hcp Ru(0001) / 4 atomic planes of Mo2N (fcc metal with ordered N in half of its octahedral holes)(001) / hcp Ru(0001) junction, stack listed bottom to top, 17:6:17 surface unit cells, maximum strain 2.3%, twist between close-packed rows of successive crystals 4° then 4° by r2SCAN + Landauer transport (remark: this method missed its lab check on sharp joins of pure metals; an idealized interface) -> specific resistance 2.08 fΩ m², mean electron reflection probability 77.9 %, Landauer conductance per area 0.3737 ×10¹⁵ S/m²